DFT results

crystal & case & theory & integrated spin density summed over all As sites [electrons] & integrated spin density summed over all Be sites [electrons] & integrated spin density summed over all Ga sites [electrons] & integrated spin density summed over all N sites [electrons] \\
\hline
alpha-GaN & (Be(Ga)–As(N)) defect complex, charge state 0, total spin 1/2, point group approx. Cs & r2SCAN on HSE06 geometries & 0.43 & 0.07 & 0.07 & 0.44 \\